First-principles data

PBEsol run on TiRh2Al5 [#8], +1.6% uniaxial strain along [001], other dimensions held finished: density of states within about 0.2 eV of the Fermi level = 0.537 states/eV per atom, energy relative to the unstrained cell = 2.747 meV/atom, uniaxial stress, positive in tension = 3.608 GPa
r2SCAN run on WNi7 [#187], +3% uniaxial strain along [1-100] finished: density of states within about 0.2 eV of the Fermi level = 0.934 states/eV per atom, energy relative to the unstrained cell = 7.772 meV/atom, uniaxial stress, positive in tension = 7.591 GPa
PBEsol run on CoNi2Ag3In6 [Pm] finished: volume = 17.7 Å³ per atom
SevenNet-l3i5 (machine-learned potential) run on LaTiNbO6 [#163] finished: shear modulus (Hill average) = 53.02 GPa, Young's modulus (Hill average) = 140.3 GPa, elastic constant C11 = 248.8 GPa, elastic constant C12 = 124.4 GPa, elastic constant C13 = 87.40 GPa, elastic constant C33 = 151.2 GPa
DD-PBE0 run on C18H10Te2 [#14] finished: theoretical band gap = 3.34 eV
PBEsol run on Sc4WMn5 [#123], spins ferromagnetic (remark: doubtful) finished: spin polarisation near the Fermi level = -39.57 %
SevenNet-0 (machine-learned potential) run on MgZr3Ir2NiIn2 [Amm2] finished: energy of formation = -0.56 eV per atom
HSE06+BSE run on orthorhombic BeSiN2 [#33], +1.5% biaxial strain in the (001) plane, other dimensions held finished: refractive index at 589 nm with excitons = 2.151
HSE06 run on Cd3SbBr3 [#6] finished: theoretical smallest direct gap = 1.310 eV, hole mass (harmonic mean over directions) = 0.276 m_e
LAK run on O1-NiO2 [#164], -3% uniaxial strain along [0001] finished: theoretical smallest direct gap = 1.727 eV
HISS run on Hf5C4Se [#166] finished: theoretical band gap = 0.00 eV
r2SCAN run on 2H-SiC [P63mc], started as wurtzite finished: lowest optical phonon at the zone centre (negative if imaginary) = 270.7 cm⁻¹, mean electronic relative permittivity = 6.586, long-wavelength refractive index (mean over directions) = 2.566, birefringence (extraordinary less ordinary index) = 0.066 [expt.: electronic permittivity 6.51 (2H, in the basal plane), refractive index 2.6686 (2H, at 500 nm); SiC (phase not stated): size of the birefringence 0.043 (visible)]
HSE12s run on BaCa2NP [P4/mmm] finished: theoretical smallest direct gap = 0.508 eV
PET-MAD-S 1.6 (machine-learned potential) run on YAgTeSe [#10] (remark: without LO-TO splitting) finished: top optical phonon = 192 cm⁻¹
r2SCAN run on Li4Sr4Bi3Sb [I4mm], +1.5% uniaxial strain along [100], other dimensions held (remark: doubtful) finished: mean electron mass = 0.53 electron masses
rev-vdW-DF2 run on CdCu2ZnO4 [#44] finished: density of states within about 0.2 eV of the Fermi level = 0.406 states/eV per atom
HSE06 run on MgGa2HfO6 [#146], +1.5% uniaxial strain along [0001] finished: lattice constant a = 5.112 Å, lattice constant c = 14.00 Å, density = 6.893 g/cm³, mean distance to the nearest neighbour = 1.948 Å, shortest distance from Mg to its first shell of neighbours = 2.062 Å, longest distance from Mg to its first shell of neighbours = 2.141 Å
MS-PBEl run on RhAgP2O8 [#12], +3% biaxial strain in the (001) plane finished: density of states within about 0.4 eV of the Fermi level = 0.446 states/eV per atom, spin polarisation near the Fermi level = -16.26 %, largest spin moment on one atom = 0.356 μB
r²SCAN+SOC run on Cu3Au-type Pd3Sn finished: theoretical band gap = 0.00 eV
HSE06 run on Mn3N2 [#139], +3% uniaxial strain along [001] (remark: not the ground state) finished: net moment = 1.93 μB per atom
PBEsol run on SrCu2O3 [#59] finished: lattice constant a = 3.922 Å, lattice constant b = 11.44 Å, lattice constant c = 3.500 Å, density = 5.559 g/cm³, mean distance to the nearest neighbour = 2.007 Å, shortest distance from Sr to its first shell of neighbours = 2.615 Å
HSE06+D3(BJ) run on ZrTaSn2S8 [#10], -1.2% biaxial strain in the (100) plane finished: density of states within about 0.4 eV of the Fermi level = 0.110 states/eV per atom
PET-OMAD-S (machine-learned potential) run on Sr2CdAg4Ga3 [#115] finished: energy of formation = -0.30 eV per atom
PBEsol run on Hf3NbCN2 [Imm2], -1% uniaxial strain along [001] finished: volume = 12.8 Å³ per atom